## lithium chromium pyrophosphate(100) in P2₁, O-terminated, with O beneath
r2SCAN+U results
outward relaxation of surface O atoms relative to the slab center: 0.09 angstrom

## Bi₆SnTe₁₀(0001) in R3̄m, Te-terminated, with Bi, Te, Bi, Te, Te, Bi, Te and Sn beneath
r2SCAN+rVV10 results
outward relaxation of surface Te atoms relative to the slab center: 0.01 angstrom

## AgIn₅La(001) in P4/mmm, terminated by a half-occupied layer of Ag, with 2 In beneath
r2SCAN results
outward relaxation of surface Ag atoms relative to the slab center: -0.58 angstrom

## Au2TiAl in Fm-3m, (100) surface, ending in half a plane of Au over TiAl
r2SCAN results
outward relaxation of surface Au atoms relative to the slab center: -0.26 angstrom